* Ni8Al in I4/mmm, (001) surface, 3.5 Å film: optPBE-vdW net magnetic moment μ 0.45 μB per atom
* Sr2CuCrO3S in P4/nmm, (1 0 0) surface plane, slab thickness = 7.7 Å: HSE06 net magnetic moment μ 0.38 μB per atom
* Ni5Al in P-62m, (10-10) surface, 3.7 Å film: HSE06 net magnetic moment μ 0.68 μB per atom
* MnSe2O5 in C2/c, (001) surface, 12.7 Å film: PBEsol net magnetic moment μ 0.62 μB per atom
* intermetallic NbVCrCo in I4/mmm: r2SCAN (remark: doubtful) net magnetic moment μ 0.29 μB per atom
* iridium gallium oxide (IrGa2O6), (010) film, thickness: approx. 10 Å, indexing: ordered cell, substitution: S for outermost O: r2SCAN net magnetic moment μ 0.11 μB per atom
* NaNpCO5 in Pmn21, (1 0 0) surface plane, slab thickness = 4.9 Å: PBEsol net magnetic moment μ 0.25 μB per atom
* intermetallic Co5Pd in P-3m1, (10-10) surface plane, slab thickness = 6.6 Å: PBEsol net magnetic moment μ 1.52 μB per atom
* intermetallic Nb2Mn2FeAl in Cmcm: PBEsol net magnetic moment μ 0.47 μB per atom
* CrRh2Te4 in C2/m: LDA net magnetic moment μ 0.39 μB per atom
* EuTiO3Cl in C2/m: r2SCAN net magnetic moment μ 1.00 μB per atom
* calcium chromium oxide (CaCrO3) in Pnma, (0 0 1) surface plane, slab thickness = 10.5 Å: vdW-DF-C09 (remark: not the ground state) net magnetic moment μ 0.40 μB per atom
* V2HfMoO8 in Cmm2, (100) surface, 9.8 Å film: PBEsol net magnetic moment μ 0.16 μB per atom
* manganese germanide (Mn3Ge) in P63/mmc, (10-11) surface plane, slab thickness = 9.0 Å: HSE06 net magnetic moment μ 2.67 μB per atom
* intermetallic DyAu2In in Fm-3m: HSE06 net magnetic moment μ 1.27 μB per atom
* RbTlLiMnH6 in P3m1: r²SCAN+SOC net magnetic moment μ 0.20 μB per atom
* V4SiSe8 in F-43m, (0 0 1) surface plane, slab thickness = 10.0 Å: r2SCAN net magnetic moment μ 0.61 μB per atom
* manganese iron silicide (MnFeSi) in P-62m, (10-10) surface plane, slab thickness = 10.9 Å: HSE06 net magnetic moment μ 1.84 μB per atom
* zinc blende MnSe in F-43m: r2SCAN net magnetic moment μ 2.50 μB per atom
* CrCl2I in Cmcm: optPBE-vdW (remark: not the ground state) net magnetic moment μ 0.75 μB per atom
* MnPdS2 in R-3m, (11-20) surface, 9.3 Å film: r2SCAN net magnetic moment μ 0.77 μB per atom
* PuBr3-type NdBr3, sheet, 1 ML: r²SCAN+D3(BJ) net magnetic moment μ 0.75 μB per atom
* Co3Al in I4/mmm: PBEsol net magnetic moment μ 1.00 μB per atom
* intermetallic Ti2CrIr in Fm-3m, (1 1 0) surface plane, slab thickness = 4.3 Å: HSE06 net magnetic moment μ 0.89 μB per atom